DFT results

CdSiP2 (I-42d), holes by r²SCAN+SOC => Seebeck coefficient (1e+18 cm⁻³ doping, 600 K) 643 μV K⁻¹, Seebeck coefficient (1e+19 cm⁻³ doping, 600 K) 449 μV K⁻¹, Seebeck coefficient (1e+20 cm⁻³ doping, 600 K) 279 μV K⁻¹, Seebeck coefficient (1e+21 cm⁻³ doping, 600 K) 138 μV K⁻¹
CaP7 (P21/c), p-type carriers by r²SCAN+SOC (remark: The undoped crystal's own electrons and holes change the coefficient by 10 μV/K or more up to 10¹⁸ per cm³ at 900 K, and the second set's often at heavier doping and lower temperature too. Those values hang on the gap, and on giving electrons and holes the same relaxation time. r2SCAN usually makes a gap too narrow. HSE06 gives these bands a gap of 1.62 eV) => Seebeck coefficient (1e+18 cm⁻³ doping, 600 K) 664 μV K⁻¹, Seebeck coefficient (1e+19 cm⁻³ doping, 600 K) 466 μV K⁻¹, Seebeck coefficient (1e+20 cm⁻³ doping, 600 K) 271 μV K⁻¹, Seebeck coefficient (1e+21 cm⁻³ doping, 600 K) 97 μV K⁻¹
yttrium oxynitrate (YO(NO3)) (Pcca), CB electrons by r²SCAN+SOC (remark: The electrons are so heavy that they may hop rather than move in bands, which the calculation assumes) => Seebeck coefficient (1e+18 cm⁻³ doping, 600 K) -829 μV K⁻¹, Seebeck coefficient (1e+19 cm⁻³ doping, 600 K) -631 μV K⁻¹, Seebeck coefficient (1e+20 cm⁻³ doping, 600 K) -432 μV K⁻¹, Seebeck coefficient (1e+21 cm⁻³ doping, 600 K) -232 μV K⁻¹
GeSiO4 (I-4), p-type carriers by r²SCAN+SOC (remark: The holes are so heavy that they may hop rather than move in bands, which the calculation assumes) => Seebeck coefficient (1e+18 cm⁻³ doping, 600 K) 924 μV K⁻¹, Seebeck coefficient (1e+19 cm⁻³ doping, 600 K) 726 μV K⁻¹, Seebeck coefficient (1e+20 cm⁻³ doping, 600 K) 528 μV K⁻¹, Seebeck coefficient (1e+21 cm⁻³ doping, 600 K) 329 μV K⁻¹
pyrite-type palladium diarsenide, p-type carriers by HSE06+SOC => Seebeck coefficient (1e+18 cm⁻³ doping, 600 K) 25 μV K⁻¹, Seebeck coefficient (1e+19 cm⁻³ doping, 600 K) 25 μV K⁻¹, Seebeck coefficient (1e+20 cm⁻³ doping, 600 K) 32 μV K⁻¹, Seebeck coefficient (1e+21 cm⁻³ doping, 600 K) 63 μV K⁻¹
InAlO2 (R-3m), CB electrons by r²SCAN+SOC (remark: The undoped crystal's own electrons and holes change the coefficient by 10 μV/K or more up to 10¹⁸ per cm³ at 300 K, up to 10¹⁹ at 600 K and up to 10²⁰ at 900 K, and the second set's often at heavier doping and lower temperature too. Those values, of which some even have their sign reversed, hang on the gap, and on giving electrons and holes the same relaxation time. r2SCAN usually makes a gap too narrow. HSE06 gives these bands a gap of 0.38 eV) => Seebeck coefficient (1e+18 cm⁻³ doping, 600 K) 139 μV K⁻¹, Seebeck coefficient (1e+19 cm⁻³ doping, 600 K) -86 μV K⁻¹, Seebeck coefficient (1e+20 cm⁻³ doping, 600 K) -234 μV K⁻¹, Seebeck coefficient (1e+21 cm⁻³ doping, 600 K) -85 μV K⁻¹
CaYCuSeS2 (Cmcm), p-type carriers by HSE06+SOC => Seebeck coefficient (1e+18 cm⁻³ doping, 600 K) 655 μV K⁻¹, Seebeck coefficient (1e+19 cm⁻³ doping, 600 K) 458 μV K⁻¹, Seebeck coefficient (1e+20 cm⁻³ doping, 600 K) 268 μV K⁻¹, Seebeck coefficient (1e+21 cm⁻³ doping, 600 K) 101 μV K⁻¹
Se2S (C2), holes by HSE06+SOC => Seebeck coefficient (1e+18 cm⁻³ doping, 600 K) 675 μV K⁻¹, Seebeck coefficient (1e+19 cm⁻³ doping, 600 K) 477 μV K⁻¹, Seebeck coefficient (1e+20 cm⁻³ doping, 600 K) 280 μV K⁻¹, Seebeck coefficient (1e+21 cm⁻³ doping, 600 K) 102 μV K⁻¹
CsIO3 (R3m), electrons by HSE06+SOC => Seebeck coefficient (1e+18 cm⁻³ doping, 600 K) -531 μV K⁻¹, Seebeck coefficient (1e+19 cm⁻³ doping, 600 K) -334 μV K⁻¹, Seebeck coefficient (1e+20 cm⁻³ doping, 600 K) -153 μV K⁻¹, Seebeck coefficient (1e+21 cm⁻³ doping, 600 K) -63 μV K⁻¹
lead monoxide (PbO) (Pnma), p-type carriers by HSE06+SOC => Seebeck coefficient (1e+18 cm⁻³ doping, 600 K) 681 μV K⁻¹, Seebeck coefficient (1e+19 cm⁻³ doping, 600 K) 484 μV K⁻¹, Seebeck coefficient (1e+20 cm⁻³ doping, 600 K) 292 μV K⁻¹, Seebeck coefficient (1e+21 cm⁻³ doping, 600 K) 146 μV K⁻¹
Ca2TiSiO6 (Fm-3m), holes by r²SCAN+SOC => Seebeck coefficient (1e+18 cm⁻³ doping, 600 K) 790 μV K⁻¹, Seebeck coefficient (1e+19 cm⁻³ doping, 600 K) 592 μV K⁻¹, Seebeck coefficient (1e+20 cm⁻³ doping, 600 K) 394 μV K⁻¹, Seebeck coefficient (1e+21 cm⁻³ doping, 600 K) 204 μV K⁻¹
HgCd2Se3 (Cc), holes by HSE06+SOC => Seebeck coefficient (1e+18 cm⁻³ doping, 600 K) 592 μV K⁻¹, Seebeck coefficient (1e+19 cm⁻³ doping, 600 K) 396 μV K⁻¹, Seebeck coefficient (1e+20 cm⁻³ doping, 600 K) 210 μV K⁻¹, Seebeck coefficient (1e+21 cm⁻³ doping, 600 K) 83 μV K⁻¹